Calculated properties

At the r2SCAN+D3(BJ) level, the (010) surface of Mg5SSe4 in Immm (8.1 Å film) (remark: doubtful: it includes the strain energy of another functional's geometry) shows a surface formation energy of 0.61 J/m².
At the rev-vdW-DF2 level, CsAuZnSe2 in Cmme, orthorhombic shows a shear modulus (VRH average) of 10.65 GPa, a Young's modulus (Voigt–Reuss–Hill average) of 27.80 GPa and a ν_H of 0.306.